Calculated properties

Calculations on orthorhombic Zn2Cd2SSe2Te (space group No. 38) with SCAN (remark: doubtful: it includes the strain energy of another functional's geometry) yield an enthalpy of mixing ΔH_mix from the Amm2 end members Cd4SSe2Te and Zn4SSe2Te of 17.03 meV per atom.